Simulation summary

DFT (r2SCAN) run on Ga–Sn–In–Zn–O glass (11.4 at.% Ga, 11 at.% Sn, 8.7 at.% In, 8.3 at.% Zn and 60.6 at.% O) (remark: a learned potential made the glass) finished: total dielectric constant (electronic + ionic) = 14.264
r2SCAN+rVV10 run on GeSiSe glass (atomic ratio Ge:Si:Se = 5:14:81) (remark: a learned potential made the glass) finished: harmonic lattice specific heat C_V at 100 K = 0.225 J g⁻¹ K⁻¹, harmonic lattice specific heat C_V at 150 K = 0.271 J g⁻¹ K⁻¹, harmonic lattice specific heat C_V at 200 K = 0.297 J g⁻¹ K⁻¹, harmonic lattice specific heat C_V at 250 K = 0.312 J g⁻¹ K⁻¹, harmonic lattice specific heat C_V at 300 K = 0.322 J g⁻¹ K⁻¹, harmonic lattice specific heat C_V at 400 K = 0.333 J g⁻¹ K⁻¹
r2SCAN with HSE06's shift run on amorphous Ga26Te65Se9 (remark: a learned potential made the glass) finished: refractive index (1550 nm) = 3.888
r2SCAN+rVV10 run on Hf–Ba–O glass (25.9 at.% Hf, 11.1 at.% Ba and 63 at.% O) (remark: a learned potential made the glass) finished: volumetric mass density = 7.84 g cm⁻³
r2SCAN+rVV10 run on amorphous C78H22 at 2.332 g/cm³ (remark: a learned potential made the glass) finished: modulus of elasticity in tension = 295.610 GPa, average atomic coordination = 3.349, average bond distance = 1.477 Å, energy of formation ΔE_f = 0.385 eV/atom, pressure (p) = 8.515 GPa
r2SCAN+rVV10 run on Si–Zn–O glass (24 at.% Si, 14.1 at.% Zn and 62 at.% O) (remark: a learned potential made the glass) finished: mass per unit volume = 3.128 g cm⁻³, modulus of elasticity in tension = 65.381 GPa, average cation CN = 4.018, average bond distance = 1.755 Å, energy of formation ΔE_f = -2.562 eV/atom
r2SCAN+rVV10 run on GeTeSe glass (atomic ratio Ge:Te:Se = 48:34:18) (remark: a learned potential made the glass; its conductivities tend to be high) finished: minimum thermal conductivity at 300 K (Cahill-Pohl model) = 0.31 W/(m·K), high-temperature amorphous limit of thermal conductivity (Cahill–Pohl) = 0.32 W/(m·K), longitudinal sound velocity v_l = 2.61 km/s, shear-wave velocity V_S = 1.43 km/s
r2SCAN+rVV10 run on Ta–Si–Hf–O glass (17.6 at.% Ta, 7.6 at.% Si, 5.2 at.% Hf and 69.6 at.% O) (remark: a learned potential made the glass; this method failed its lab check; its conductivities tend to be low) finished: κ_AF(600 K) = 0.711 W/(m·K)